Calculated properties

Task: estimate the r2SCAN with HSE06 band edges result for the interface between Al and diamond(110) (remark: this method failed its lab check).
Answer: n-type Schottky barrier height 4.37 eV and p-type Schottky barrier height 0.92 eV
In experiments on Al on C (diamond), the Schottky barrier for holes is 1.95 eV (p-type).

Q: What does r2SCAN+rVV10 with HSE06 band edges give for P63/mcm Ta5N6(0001)/P-3m1 La2O3(0001) (remark: this method failed a lab check: a barrier's change between two metals on one substrate)?
A: The n-type Schottky barrier height is 1.07 eV and the p-type Schottky barrier height is 4.21 eV.

Task: estimate the r2SCAN with HSE06 band edges result for the interface between TaSi2 and Si(111) (remark: this method failed its lab check).
Answer: n-type Schottky barrier height 0.49 eV and p-type Schottky barrier height 0.63 eV
In experiments on TaSi2 on Si, the Schottky barrier for electrons is 0.59 eV (n-type, highest reported value) and the Schottky barrier for holes is 0.715 eV (p-type Si, C-V).

Task: estimate the r2SCAN+rVV10 with HSE06 band edges result for TiS3 monolayer/TiN(110) (remark: the sheet didn't stay whole; this method failed a lab check: a barrier's change between two contacts, against spectra).
Answer: n-type Schottky barrier height 0.20 eV and p-type Schottky barrier height 0.915 eV

Task: estimate the r2SCAN+rVV10 with HSE06 band edges result for the CaTiO3(001) (orthorhombic perovskite structure)/Pt(111) interface.
Answer: n-type Schottky barrier height 0.84 eV

Q: What does r2SCAN with HSE06 band edges give for NiBi2 on Ge(110) (remark: this method failed its lab check)?
A: The n-type Schottky barrier height is 0.64 eV and the p-type Schottky barrier height is 0.02 eV.

Q: What does r2SCAN+rVV10 with HSE06 band edges give for P42/mnm RuO2(101) on Cmc21 BaMgF4(010) (remark: this method failed a lab check: a barrier's change between two metals on one substrate)?
A: The n-type Schottky barrier height is 4.35 eV and the p-type Schottky barrier height is 5.11 eV.

Q: What does r2SCAN+rVV10 with HSE06 band edges give for Al(111) on BAs(110) (zinc blende structure)?
A: The n-type Schottky barrier height is 1.38 eV.

Task: estimate the r2SCAN with HSE06 band edges result for the interface between Hf5Si3 and c-BN(001) (remark: this method failed its lab check).
Answer: n-type Schottky barrier height 3.62 eV and p-type Schottky barrier height 2.16 eV

Task: estimate the r2SCAN with hybrid band edges result for amorphous Sr0.6Si0.4O1.02N0.25 on GaN (remark: a learned potential made the glass; this method failed a lab check: barrier for electrons).
Answer: conduction band offset (CBO, barrier for electrons) 1.785 eV

Task: estimate the r2SCAN+rVV10 with HSE06 band edges result for Fm-3m TiN(100)/Ia-3 AgSbF6(100) (remark: this method failed a lab check: a barrier's change between two metals on one substrate).
Answer: n-type Schottky barrier height 0.10 eV and p-type Schottky barrier height 3.23 eV

Q: What does r2SCAN+rVV10 with HSE06 band edges give for P42/mnm CoGa3(001)/I-42d CuAlTe2(001) (remark: this method failed a lab check: a barrier's change between two metals on one substrate)?
A: The n-type Schottky barrier height is 1.75 eV and the p-type Schottky barrier height is 0.37 eV.

Task: estimate the r2SCAN+rVV10 with HSE06 band edges result for the Y2O3(110) (bixbyite structure)/CuAu(101) interface.
Answer: n-type Schottky barrier height 2.69 eV

Q: What does r2SCAN+rVV10 with HSE06 band edges give for Pnma PtSi(101)/P-4m2 AlInP2(112) [zincblende (110)] (remark: this method failed a lab check: a barrier's change between two metals on one substrate)?
A: The n-type Schottky barrier height is 1.13 eV and the p-type Schottky barrier height is 1.06 eV.

Q: What does r2SCAN with HSE06 band edges give for the interface between Rh2Si and Si(110) (remark: this method failed its lab check)?
A: The n-type Schottky barrier height is 0.57 eV and the p-type Schottky barrier height is 0.55 eV.

Task: estimate the r2SCAN with HSE06 band edges result for the interface between ScPd and ZnSe(110) (remark: this method failed its lab check).
Answer: n-type Schottky barrier height 0.64 eV and p-type Schottky barrier height 1.65 eV

Task: estimate the r2SCAN with HSE06 band edges result for the interface between ScAs and GaN(000-1) (remark: this method failed its lab check).
Answer: n-type Schottky barrier height -0.30 eV and p-type Schottky barrier height 3.46 eV

Q: What does r2SCAN with HSE06 band edges give for the interface between Pd5In3 and GaAs(001) (remark: this method failed its lab check)?
A: The n-type Schottky barrier height is 0.65 eV and the p-type Schottky barrier height is 0.57 eV.

Task: estimate the r2SCAN with HSE06 band edges result for ScGe on 3C-SiC(001) (remark: this method failed its lab check).
Answer: n-type Schottky barrier height 0.39 eV and p-type Schottky barrier height 1.83 eV

Task: estimate the r2SCAN with HSE06 band edges result for the interface between V2B3 and AlSb(110) (remark: this method failed its lab check).
Answer: n-type Schottky barrier height 0.91 eV and p-type Schottky barrier height 0.66 eV

Q: What does r2SCAN+rVV10 with HSE06 band edges give for Pnma TiSi(210)/I-42m Zr3GeO8(001) (remark: this method failed a lab check: a barrier's change between two metals on one substrate)?
A: The n-type Schottky barrier height is 1.51 eV and the p-type Schottky barrier height is 4.21 eV.

Q: What does r2SCAN+rVV10 with HSE06 band edges give for WS2 monolayer/Ru(10-10) (remark: this method failed a lab check: a barrier's change between two contacts, against spectra)?
A: The n-type Schottky barrier height is 0.901 eV and the p-type Schottky barrier height is 1.165 eV.

Task: estimate the r2SCAN+rVV10 with HSE06 band edges result for P4/mmm CoPt(100)/Pn-3m Ag2O(110) (remark: this method failed a lab check: a barrier's change between two metals on one substrate).
Answer: n-type Schottky barrier height 0.06 eV and p-type Schottky barrier height 0.97 eV

Task: estimate the r2SCAN+rVV10 with HSE06 band edges result for P21/c MoO2(10-1)/P42/mnm CoF2(101) (remark: this method failed a lab check: a barrier's change between two metals on one substrate).
Answer: n-type Schottky barrier height 2.77 eV and p-type Schottky barrier height 2.20 eV

Task: estimate the r2SCAN with HSE06 band edges result for the interface between NbPd3 and Si(110) (remark: this method failed its lab check).
Answer: n-type Schottky barrier height 0.55 eV and p-type Schottky barrier height 0.57 eV

Task: estimate the r2SCAN with HSE06 band edges result for ZrNi3 on AlGaN2(0001) (remark: this method failed its lab check).
Answer: n-type Schottky barrier height 1.60 eV and p-type Schottky barrier height 2.59 eV

Task: estimate the r2SCAN+rVV10 with HSE06 band edges result for P6/mmm LaGa2(0001)/P63/mmc MoTe2(0001) (remark: this method failed a lab check: a barrier's change between two metals on one substrate).
Answer: n-type Schottky barrier height 0.53 eV and p-type Schottky barrier height 0.67 eV

Q: What does r2SCAN with HSE06 band edges give for the interface between Zr2Si and AlGaN2(10-10) (remark: this method failed its lab check)?
A: The n-type Schottky barrier height is 1.51 eV and the p-type Schottky barrier height is 2.67 eV.

Q: What does r2SCAN+rVV10 with HSE06 band edges give for the LaGaO3(100) (orthorhombic perovskite structure)/CuZn(110) interface?
A: The n-type Schottky barrier height is 1.97 eV.

Task: estimate the r2SCAN with HSE06 band edges result for the interface between ScRe2 and Si(111) (remark: this method failed its lab check).
Answer: n-type Schottky barrier height 0.30 eV and p-type Schottky barrier height 0.82 eV

Task: estimate the DFT-r2SCAN result for Se substituting for As at the TiN(001)/In0.5Ga0.5As(001) interface (1.44×10¹⁴ per cm²) (remark: the Fermi level reaches a band edge; an idealized interface; this method failed its lab check on Si and Ge).
Answer: Schottky barrier height for electrons, φBn -0.10 eV and valence-band Schottky barrier 0.39 eV

Task: estimate the r2SCAN+rVV10 with HSE06 band edges result for Cmcm ZrSi2(001) on Cmc21 Al4CO4(010) (remark: this method failed a lab check: a barrier's change between two metals on one substrate).
Answer: n-type Schottky barrier height 1.54 eV and p-type Schottky barrier height 3.67 eV